Calculated properties

## CaRu2GeC (Cmcm)
r2SCAN meta-GGA results
color coordinate L*: 72
CIE a*: 2
CIE b*: 0.00
CIE 1976 a,b chroma: 3

## Nb4SbS8 (P63/mmc)
r2SCAN meta-GGA results
color coordinate L*: 68
CIE a*: -1
CIE b*: -1
CIE 1976 a,b chroma: 2